DFT results

Formula; Case; Method; Remark; Core-level W 4f7/2 binding energy (from the Fermi level, calibrated to one measured line) [eV]; Core-level W 4f7/2 binding-energy shift (relative to the substrate's own line) [eV]
bare W(110); "surface W atom (bonded to 10 W, and to 2 Cl of the adsorbate; 0.1 Å above the adsorbate-free surface's top heavy atom) beside the adsorbed product of the step WCl4* → WCl3* + Cl* (earlier: WCl5 dissociates at its bond to Cl), coverage 0.88 per nm²"; PBEsol ΔSCF on r²SCAN+rVV10 geometries; "its lab check passed, but had no case like this; the product may have lower forms"; 31.41; 0.02